Simulation summary

Q: What does r2SCAN+rVV10 with HSE06 band edges give for a Se vacancy in tetragonal Cu₂MoSe₄ (P4̄2m)?
A: The zero-phonon line for electron capture in charge state +1 is 1.13 eV, the lattice relaxation energy for electron capture by the +1 charge state is 0.29 eV, the mean phonon energy E_ph for capture of an electron by the +1 charge state is 12 meV, the lower bound on the electron–phonon coupling strength (Huang–Rhys S) for electron capture at defect charge +1 is 23.7, the classical activation energy for non-radiative electron capture by a centre of charge +1 is 0.63 eV and the emission maximum assuming radiative electron capture by a center of charge +1 is 0.85 eV.

Q: What does r2SCAN with HSE06 band edges give for a Nd-on-Zn substitution in chalcopyrite zinc silicon arsenide?
A: The zero-phonon energy for hole capture at a centre of charge 0 is 1.49 eV, the Franck–Condon shift for hole capture at charge 0 is 0.43 eV, the average phonon energy for hole capture in charge state 0 is 18 meV, the classical barrier height E_b for nonradiative h⁺ capture at q = 0 is 0.64 eV, the E_em (radiative h⁺ capture, initial charge 0) is 1.05 eV and the luminescence band width at 300 K for capture of a hole by the defect with charge 0 is 0.36 eV.

Task: estimate the r2SCAN with HSE06 band edges result for a Si self-interstitial in calcium metasilicate-walstromite.
Answer: zero-phonon energy for hole capture at a centre of charge 0 4.10 eV, Franck–Condon shift for hole capture at charge 0 1.73 eV, average phonon energy for hole capture in charge state 0 58 meV, classical barrier height E_b for nonradiative h⁺ capture at q = 0 0.82 eV, E_em (radiative h⁺ capture, initial charge 0) 2.38 eV and luminescence band width at 300 K for capture of a hole by the defect with charge 0 0.83 eV

Q: What does r2SCAN+rVV10 with HSE06 band edges give for a Ba vacancy in orthorhombic BaMgTe₂ (Pnma) (remark: further charges may be stable)?
A: The zero-phonon line for electron capture in charge state -1 is 1.23 eV.